Calculated properties

| crystal | functional | remark | Schottky barrier to the conduction band [eV] | Schottky barrier to the valence band [eV] |
|---|---|---|---|---|
| Ti5Ge3 in contact with ZnSe(001) | r2SCAN with HSE06 band edges | this method failed a lab check: a barrier's change between two contacts on one III–V crystal; this method failed a lab check: a barrier's change between two nitrides or other such compounds on Si or Ge | 0.861 | 1.43 |
| film of P63/mmc Cd(0001) on F-43m AlSb(111)B, lattice match 2 | r2SCAN+rVV10 with HSE06 band edges | this method failed a lab check: a barrier's change between two metals on one substrate | 1.25 | 0.300 |